a learned potential, harmonic, on a structure that the potential relaxed and DFT didn't gives ZrHf3C2 [R-3m] (element: Hf) a frequency of the softest zone-centre optic mode with a machine-learning interatomic potential (negative when imaginary) of 116 cm⁻¹, a MLIP highest zone-center phonon frequency without the non-analytical correction of 620 cm⁻¹, a MLIP-predicted frequency of the softest cell-doubling mode (negative for an unstable mode) of 45 cm⁻¹, a largest imaginary phonon frequency from a machine-learning potential (given as negative, 0 if none) of 0 cm⁻¹, an upper limit of the phonon spectrum predicted by an ML potential of 622 cm⁻¹ and an average phonon frequency from a machine-learning interatomic potential of 290 cm⁻¹.

DFT (r2SCAN) gives the NiLaC2 (102) surface [Amm2] (nonmagnetic calculation) a surface energy γ of 1.22 J/m^2.

DFT (r2SCAN) gives Mo2Nb7 [Immm] a cell volume per atom of 17.4 Å³ per atom.

DFT (r2SCAN) predicts that the Ru3Cr (20-21) surface [P63/mmc] has a surface energy γ of 2.79 J/m^2.

DFT (r2SCAN) predicts that the β-Sn (100) surface [I41/amd] has a surface energy γ of 0.50 J/m^2. Measurements on Sn (I41/amd) find a mean surface energy of 0.68 J/m² (solid at melting point).

an optimally tuned hybrid with spin-orbit coupling predicts that Zn3LuN3 [P63/mmc] has a theoretical energy band gap of 1.50 eV.

r2SCAN+U gives Ti5Sr3O12 [Ia-3d] a modulus of elasticity in shear of 58 GPa and a tensile modulus of 151 GPa.

the bands' velocities (r2SCAN, with PBEsol's spin-orbit correction) predicts that Ru5TaSc4 [P4/mmm] has a plasma frequency (r2SCAN, with any SOC correction) of 5.68 eV.

r2SCAN+rVV10 gives Be4Te3Se [I-42m] a formation enthalpy of -0.56 eV/atom.

r2SCAN, with independent particles gives Mn2Hf [P63/mmc] an extinction coefficient κ of the film at a wavelength of 193 nm of 2.01, a n_film(193 nm) of 1.30 and a layer thickness d (OD = 3, λ = 193 nm) of 55 nm.

phonons at Γ and the response to a field (r2SCAN) gives Zn2CdO3 [Cc] a static dielectric constant used in AMSET of 10.8 and an effective polar phonon frequency in energy units of 62 meV.

Boltzmann equation in r2SCAN predicts that AuK2P [Cmcm] has an off-diagonal fraction κOD/κL at 300 K (BTE, r2SCAN) of 10.72 %, a κL,max/κL,min at 300 K (r2SCAN, BTE) of 1.27, a lowest principal lattice thermal conductivity at 300 K from the phonon Boltzmann equation with r2SCAN force constants of 1.05 W/m-K, an average frequency-normalised phonon linewidth at 300 K (Boltzmann transport, r2SCAN) of 4.33 % and a direction-averaged lattice contribution to the thermal conductivity at 300 K from Boltzmann transport theory at the r2SCAN level of 1.15 W/m-K.

linear response in r2SCAN gives Ti3GeN [Cmcm] an electron-phonon coupling strength of 0.33.

DFT (r2SCAN) gives the Au3Sr2As (131) surface [Fmmm] a work function of 3.33 eV.

r2SCAN+rVV10 predicts that the (10-17) surface of PtAu2Sn4 [R-3m] has a surface energy γ of 0.81 J/m^2.

r2SCAN+rVV10 gives the (011) surface of TlWSbO6 [Ima2] (remark: may be polar) a surface energy γ of 1.12 J/m^2.